Computed values

## cubic double perovskite Sr2AlNbO6, Se-on-Nb substitution (SeNb), 1 of 4 replaced
DFT (PBEsol) results
calculated largest Eg near the Fermi energy: 1.657 eV
calculated highest occupied to lowest unoccupied eigenvalue gap: 0.000 eV

## Hg2 Mg3 Te6 Zn1 (P3m1), neutral Mg-on-Hg antisite (MgHg) (site 1 of 2), simulation box of 36 atoms
r2SCAN meta-GGA results
calculated largest Eg near the Fermi energy: 0.861 eV
calculated highest occupied to lowest unoccupied eigenvalue gap: 0.861 eV

## Br3 Ca1 K1 (R-3)
DD-PBE0 results
calculated largest Eg near the Fermi energy: 7.468 eV
calculated highest occupied to lowest unoccupied eigenvalue gap: 7.468 eV

## ScPb2BiO6 (P21/c), Sb substituting for Bi, 1 in 4
HSE12s results
calculated largest Eg near the Fermi energy: 2.658 eV
calculated highest occupied to lowest unoccupied eigenvalue gap: 2.658 eV

## As6 B1 Ga4 In1 (P-4m2)
HSE06 hybrid DFT results
calculated largest Eg near the Fermi energy: 0.974 eV
calculated highest occupied to lowest unoccupied eigenvalue gap: 0.974 eV

## Hg3 Se4 Sn1 (I-42m), Au-on-Hg substitution (AuHg) (site 2 of 2), 1 of 12 replaced
HSE06 hybrid DFT results
calculated largest Eg near the Fermi energy: 0.486 eV
calculated highest occupied to lowest unoccupied eigenvalue gap: 0.000 eV

## O5 Ta2 (Pmmn), Rh-on-Ta substitution (RhTa), 12.5% Rh substitution
r2SCAN meta-GGA results
calculated largest Eg near the Fermi energy: 0.704 eV
calculated highest occupied to lowest unoccupied eigenvalue gap: 0.704 eV
experiment: undoped O5 Ta2 (phase not stated): band gap 3.85 eV (crystalline)

## O8 Sr2 Zr3 (C2/m), Hf-on-Zr substitution (HfZr) (site 2 of 2), 1 of 6 replaced
HSE06 hybrid DFT results
calculated largest Eg near the Fermi energy: 5.489 eV
calculated highest occupied to lowest unoccupied eigenvalue gap: 5.489 eV